Simulation summary

## Nd2RuAl3 in P63/mmc
r2SCAN+rVV10 results
mass density: 6.44 g/cc
energy above the lowest-energy combination of other phases: -26 meV per atom
DOS at the Fermi level: 0.37 per eV per atom

## MgZr3 in Cmcm
r2SCAN results
atomic volume: 23.0 A^3/atom

## Fe2GeO5 in P-1
r2SCAN+U results
mass density: 4.95 g/cc
energy above the lowest-energy combination of other phases: 28 meV per atom

## S2Sc4Se in R-3m
r2SCAN, from the Fermi surface results
⟨ħω_p⟩: 1.50 eV

## Ca3Li4N6Si2 in C2/m
r2SCAN with the gap of HSE06, with independent particles results
maximum principal index of refraction at λ = 532 nm: 2.21

## InGe2Te3 in Immm
r2SCAN+rVV10 results
atomic volume: 27.4 A^3/atom

## Ho6IrO12 in R-3
r2SCAN results
remark: 4f moments left out; the magnetic order is undecided
maximum local moment m_max: 1.23 μB
net magnetization: 0.14 T
energy of the lowest non-ferromagnetic order relative to the ferromagnetic state: -3 meV per magnetic atom

## KLaNaNbO5 in P4/nmm
HSE06 results
calculated direct gap Eg^dir: 5.12 eV

## half-Heusler AsIrZr
Boltzmann equation in r2SCAN results
coherence fraction κC/(κP + κC) at 300 K from r2SCAN BTE calculations: 0.53 %
r2SCAN Boltzmann-transport lattice thermal conductivity anisotropy (highest/lowest direction) at 300 K: 1.00
r2SCAN BTE phonon thermal conductivity κph in the direction of poorest heat conduction at 300 K: 12.48 W m⁻¹ K⁻¹
average phonon broadening relative to mode frequency at 300 K from the BTE with the r2SCAN functional: 0.57 %
average lattice thermal conductivity at 300 K (r2SCAN): 12.48 W m⁻¹ K⁻¹

## GaInSe3 in P61
r2SCAN+rVV10 with independent particles and HSE06's gap, where absorption reaches 1 per μm results
absorption onset (α = 1 μm⁻¹): 2.44 eV

## AgMg2GaSe4 in I-42m
r2SCAN+rVV10 results
formation energy per atom: -0.98 eV/atom

## AlCdSbSe in R3m
AMSET without the carriers' screening of phonons (r2SCAN's bands fitted to HSE06's, with spin-orbit coupling) results
relative contribution of polar optical phonons to hole scattering in the pure crystal at 900 K: 90 %
ratio of the maximum p-type power factor along the best axis to the worst-axis power factor at the same carrier concentration (AMSET, 900 K): 6.3
p-type PF_max (AMSET, best axis, 900 K): 15.3 μW/(cm K²)
p-type conductivity at p = 10¹⁹ cm⁻³ and 900 K (AMSET): 37 S/cm
AMSET-calculated mobility at 900 K for a hole concentration of 10¹⁹ cm⁻³: 23 cm2/V·s

## Al2O6Sr3 in I4/mmm
r2SCAN results
r2SCAN phonon thermal conductivity in the a direction at 300 K from Boltzmann transport theory: 10.23 W m⁻¹ K⁻¹
κL along b at 300 K (r2SCAN, phonon BTE): 10.23 W m⁻¹ K⁻¹
κph ∥ c (300 K, BTE, r2SCAN): 6.32 W m⁻¹ K⁻¹
mean free path above which phonons carry half of the heat at 300 K (Boltzmann transport, r²SCAN): 20.0 nm
directionally averaged lattice thermal conductivity κl at 300 K for a monoisotopic composition (Peierls–Boltzmann equation, r2SCAN): 8.96 W m⁻¹ K⁻¹
four-phonon scattering fraction for heat-carrying modes at 300 K from the Boltzmann transport equation with r2SCAN: 4.2 %

## AlCu2GaSe4 in I-4
AMSET without the carriers' screening of phonons (r2SCAN's bands fitted to HSE06's, with spin-orbit coupling) results
relative contribution of polar optical phonons to hole scattering in the pure crystal at 900 K: 95 %
ratio of the maximum p-type power factor along the best axis to the worst-axis power factor at the same carrier concentration (AMSET, 900 K): 1.2
p-type PF_max (AMSET, best axis, 900 K): 29.9 μW/(cm K²)
p-type conductivity at p = 10¹⁹ cm⁻³ and 900 K (AMSET): 18 S/cm
AMSET-calculated mobility at 900 K for a hole concentration of 10¹⁹ cm⁻³: 12 cm2/V·s

## N2Nb3 in R-3c
r2SCAN results
remark: without scattering by electrons; metallic, and in good metals electrons carry most of the heat; the lattice part leaves out scattering by electrons, so may be too high
carrier thermal conductivity at 300 K according to the Wiedemann–Franz law: 16.00 W m⁻¹ K⁻¹
r2SCAN phonon thermal conductivity in the a direction at 300 K from Boltzmann transport theory: 57.88 W m⁻¹ K⁻¹
κL along b at 300 K (r2SCAN, phonon BTE): 57.88 W m⁻¹ K⁻¹
κph ∥ c (300 K, BTE, r2SCAN): 57.20 W m⁻¹ K⁻¹
directionally averaged lattice thermal conductivity κl at 300 K for a monoisotopic composition (Peierls–Boltzmann equation, r2SCAN): 57.70 W m⁻¹ K⁻¹
r2SCAN-BTE phonon thermal conductivity at 300 K, maximised over all directions: 57.88 W m⁻¹ K⁻¹

## La2O7Zr2 in Fd-3m
Boltzmann equation in r2SCAN results
coherence fraction κC/(κP + κC) at 300 K from r2SCAN BTE calculations: 23.90 %
r2SCAN Boltzmann-transport lattice thermal conductivity anisotropy (highest/lowest direction) at 300 K: 1.00
r2SCAN BTE phonon thermal conductivity κph in the direction of poorest heat conduction at 300 K: 2.34 W m⁻¹ K⁻¹
average phonon broadening relative to mode frequency at 300 K from the BTE with the r2SCAN functional: 4.55 %
average lattice thermal conductivity at 300 K (r2SCAN): 2.34 W m⁻¹ K⁻¹
measured: thermal conductivity 1.5 W/(m K)